When the GaAsSb (Sb content 37.5%)/indium phosphide heterojunction, coherently strained to (110)-oriented InP is calculated with HSE06 + SOC, the conduction band offset E<sub>c</sub>(second layer) − E<sub>c</sub>(first layer) is -0.003 eV, the valence band offset E<sub>v</sub>(first layer) − E<sub>v</sub>(second layer) is 0.798 eV, the calculated energy gap of the first layer is 0.589 eV and the calculated energy gap of the second layer is 1.384 eV.

We ran HSE06 + SOC on the InGaAs (In content 18.75%)/In<sub>0.1875</sub>Ga<sub>0.8125</sub>As<sub>0.875</sub>Sb<sub>0.125</sub> heterojunction, coherently strained to (001)-oriented In<sub>0.1875</sub>Ga<sub>0.8125</sub>As and found that its conduction band offset E<sub>c</sub>(second layer) − E<sub>c</sub>(first layer) is 0.024 eV, its valence band offset E<sub>v</sub>(first layer) − E<sub>v</sub>(second layer) is -0.194 eV, its calculated energy gap of the first layer is 0.981 eV and its calculated energy gap of the second layer is 0.810 eV.

When the InAlAs (In content 87.5%)/InAsP (P content 87.5%) heterojunction, coherently strained to (110)-oriented InAs<sub>0.125</sub>P<sub>0.875</sub> is calculated with HSE06 + SOC, the conduction band offset E<sub>c</sub>(second layer) − E<sub>c</sub>(first layer) is 0.167 eV, the valence band offset E<sub>v</sub>(first layer) − E<sub>v</sub>(second layer) is 0.440 eV, the calculated energy gap of the first layer is 0.620 eV and the calculated energy gap of the second layer is 1.227 eV.

When the InGaAs (In content 50%)/InAlAs (In content 12.5%) heterojunction, coherently strained to (001)-oriented In<sub>0.25</sub>Ga<sub>0.75</sub>As is calculated with HSE06 + SOC, the conduction band offset E<sub>c</sub>(second layer) − E<sub>c</sub>(first layer) is 0.626 eV, the valence band offset E<sub>v</sub>(first layer) − E<sub>v</sub>(second layer) is 0.527 eV, the calculated energy gap of the first layer is 0.731 eV and the calculated energy gap of the second layer is 1.884 eV.

We ran HSE06 + SOC on the CdMgSe (Cd content 12.5%)/indium arsenide heterojunction, coherently strained to (110)-oriented InAs (remark: this method failed a lab check: barrier for electrons) and found that its conduction band offset E<sub>c</sub>(second layer) − E<sub>c</sub>(first layer) is -1.064 eV.

When In0.5625Al0.4375As/In0.375Al0.625As0.8125Sb0.1875 on InP(001) is calculated with HSE06 + SOC, the conduction band offset E<sub>c</sub>(second layer) − E<sub>c</sub>(first layer) is 0.265 eV, the valence band offset E<sub>v</sub>(first layer) − E<sub>v</sub>(second layer) is -0.155 eV, the calculated energy gap of the first layer is 1.293 eV and the calculated energy gap of the second layer is 1.403 eV.

When the Sr<sub>0.5</sub>Pb<sub>0.5</sub>ZrO<sub>3</sub>/BaSn<sub>0.5</sub>Ti<sub>0.5</sub>O<sub>3</sub> heterojunction, coherently strained to (001)-oriented PbZrO<sub>3</sub> is calculated with a dielectric-dependent hybrid + SOC (remark: this method failed a lab check: barrier for electrons), the conduction band offset E<sub>c</sub>(second layer) − E<sub>c</sub>(first layer) is -0.603 eV.

We ran HSE06 + SOC on the gallium nitride/In<sub>0.0625</sub>Al<sub>0.4375</sub>Ga<sub>0.5</sub>N heterojunction, coherently strained to (0001)-oriented GaN and found that its conduction band offset E<sub>c</sub>(second layer) − E<sub>c</sub>(first layer) is 0.317 eV, its calculated energy gap of the first layer is 3.223 eV and its calculated energy gap of the second layer is 3.827 eV.

We ran HSE06 + SOC on In0.125Al0.5Ga0.375As0.5625P0.4375/In0.125Al0.6875Ga0.1875As0.3125P0.6875 on GaAs(001) and found that its conduction band offset E<sub>c</sub>(second layer) − E<sub>c</sub>(first layer) is -0.219 eV, its valence band offset E<sub>v</sub>(first layer) − E<sub>v</sub>(second layer) is 0.175 eV, its calculated energy gap of the first layer is 1.981 eV and its calculated energy gap of the second layer is 1.936 eV.

When the MgSTe (Te content 12.5%)/InGaAs (In content 25%) heterojunction, coherently strained to (110)-oriented GaAs is calculated with HSE06 + SOC (remark: this method failed a lab check: barrier for electrons), the conduction band offset E<sub>c</sub>(second layer) − E<sub>c</sub>(first layer) is -0.694 eV.

When the silver tantalate/strontium titanate heterojunction, coherently strained to (001)-oriented SrTiO<sub>3</sub> is calculated with a dielectric-dependent hybrid + SOC (remark: this method failed a lab check: barrier for electrons), the conduction band offset E<sub>c</sub>(second layer) − E<sub>c</sub>(first layer) is -0.153 eV.

We ran HSE06 + SOC on the AlAsSb (Sb content 37.5%)/In<sub>0.3125</sub>Al<sub>0.6875</sub>As<sub>0.9375</sub>Sb<sub>0.0625</sub> heterojunction, coherently strained to (001)-oriented InP and found that its conduction band offset E<sub>c</sub>(second layer) − E<sub>c</sub>(first layer) is -0.102 eV, its valence band offset E<sub>v</sub>(first layer) − E<sub>v</sub>(second layer) is 0.163 eV, its calculated energy gap of the first layer is 1.523 eV and its calculated energy gap of the second layer is 1.584 eV.